First-principles data

GGA-PBEsol gives the band of the O-H stretch of weakly hydrogen-bonded OH bonded to Si (the higher in wavenumber of 2 such; 2 modes per cell) at the reacting site before the step O-H* + SiMe3(NC4H8) → O-SiMe2(NC4H8)* + CH4 on hydroxylated α-cristobalite SiO2(101) (single silanols, 4.9 OH/nm²) (1.6 nm² cell) a mean bond distance of the stretching bonds of 0.979 Å.